Calculated properties

Task: estimate the PBEsol result for the ordered AlP$_{0.75}$As$_{0.25}$(010) surface in Cm, #8 (d$_{slab}$ = 9.8 Å).
Answer: ionization potential (IP) 5.6 eV

Task: estimate the PW91 result for the zinc-blende Si$_{0.5}$Ge$_{0.5}$(110) surface (4.0 Å slab, dangling bonds saturated with H).
Answer: ionization potential (IP) 5.1 eV